DFT results

Crystal  Symmetry  Method  Modulus of elasticity in shear [GPa]  E [GPa]  ν  Calculated density [g/cm3]  Bulk modulus (K) [GPa]  Universal anisotropy index A^U
GdNpO4 (gadolinium neptunium oxide)  No. 123  r2SCAN  79.4  211  0.33  9.88  203  1.4